Computed values

| compound | case | method | remark | molecular adsorption energy (negative if bound) [eV] |
|---|---|---|---|---|
| bare W(110) | (cyclopentadienyl)trimethoxohafnium adsorbed on a full inhibitor layer of aniline (bound by aniline → C6H6N* + ½ H2; 2.0 per nm²), 1.48 nm² cell | optB88-vdW//r2SCAN+rVV10 | not checked against measurements | -1.18 |
| OH-terminated amorphous SiO$_2$ (4.1 OH nm⁻²) | bis(ethylbenzene)molybdenum adsorbed on a full inhibitor layer of acetic acid (bound by AcOH + OH* → C2H3O2* + H2O; 3.4 per nm²), in-plane cell area 1.45 nm² | optB88-vdW//r2SCAN+rVV10 | not checked against measurements; one patch of a glass that a learned potential made; the slab has a lower form | -0.98 |
| amorphous Si3N4 with 4.3 NH2 and 4.3 NH per nm² | MoCl5 adsorbed on a full inhibitor layer of CF3COOH (bound by CF3COOH + NH2* → C2O2F3* + NH3; 3.4 per nm²), 1.16 nm² cell | optB88-vdW//r2SCAN+rVV10 | not checked against measurements; one patch of a glass that a learned potential made; the slab has a lower form | -0.82 |
| clean (0001) surface of ruthenium | HfCl4 adsorbed on a full inhibitor layer of benzotriazole (bound by benzotriazole → C6H5N3*; 1.9 per nm²), less one molecule per cell,, in-plane cell area 1.57 nm² | rev-vdW-DF2//r2SCAN+rVV10 | not checked against measurements | -2.63 |